When Br substituting for S (site 1 of 5) in Sn3Pt2S10 in C2/m (1 in 30) is calculated with vdW-DF-cx (remark: doubtful: it includes the strain energy of another functional's geometry), the ΔE_sub is 0.05 eV. When a La1 O6 Sc1 Y2(010) slab in Cm (d_slab = 7.4 Å) is calculated with BEEF-vdW (remark: doubtful: it includes the strain energy of another functional's geometry), the E_surf is 1.01 J/m².